Simulation summary

InRhBa₂N (P4/mmm) | r2SCAN+rVV10 | V_zz at the N nucleus -5.13 ×10²¹ V/m² | asymmetry parameter η of the N EFG tensor 0.00 | absolute value of eQV_zz/h at the nitrogen nucleus 2.54 MHz | highest nuclear quadrupole resonance frequency of nitrogen 1.90 MHz
Cu₂Pd₅Mg (I4/mmm) | DFT (r2SCAN) | V_zz at the Mg nucleus -0.23 ×10²¹ V/m² | asymmetry parameter η of the Mg EFG tensor 0.00 | absolute value of eQV_zz/h at the magnesium nucleus 1.12 MHz | highest nuclear quadrupole resonance frequency of magnesium 0.335 MHz | V_zz at the Cu nucleus 2.17 ×10²¹ V/m² | asymmetry parameter η of the Cu EFG tensor 0.71
PaAcS₄ (P4/mmm) | r2SCAN+rVV10 | V_zz at the Ac nucleus -10.3 ×10²¹ V/m² | asymmetry parameter η of the Ac EFG tensor 0.00 | V_zz at the S nucleus -4.20 ×10²¹ V/m² | asymmetry parameter η of the S EFG tensor 0.58 | absolute value of eQV_zz/h at the sulfur nucleus 7.04 MHz | highest nuclear quadrupole resonance frequency of sulfur 3.71 MHz
PaAc₃K₄Se₈ (R3̄m) | r2SCAN+rVV10 | V_zz at the Ac nucleus 11.1 ×10²¹ V/m² | asymmetry parameter η of the Ac EFG tensor 0.17